Calculated properties

We ran r²SCAN on an O atom (bonded to 1 In, 2 Ga and 1 Zn at 1.88 to 2.23 Å) in amorphous InGaZnO4 with a low mass density of 5.53 g cm⁻³ (quenched structure 2, no defects) (remark: such values missed their lab check; a learned potential made the glass) and found that its ¹⁷O C_Q is 2.90 MHz and its electric field gradient asymmetry parameter is 0.66.